{"formula": "ordered Hf0.5Zr0.5SnSe4", "case": "free-standing 2D crystal", "xc": "PBE", "remark": "doubtful: it includes the strain energy of another functional's geometry", "mixing energy relative to isostructural ZrSnSe4 and HfSnSe4 sheets [meV/atom]": 0.099}